Computed values

We ran DFT-HSE06 on a Hg-on-Cu substitution (Hg_Cu) in cuprite cuprous oxide (1 in 16) and found that its computed largest energy gap near the Fermi level is 0.936 eV and its computed energy separation between the highest filled and lowest empty states is 0.000 eV. Measurements on undoped Cu2O (cubic, Pn-3m) find a band gap of 2.17 eV (298 K).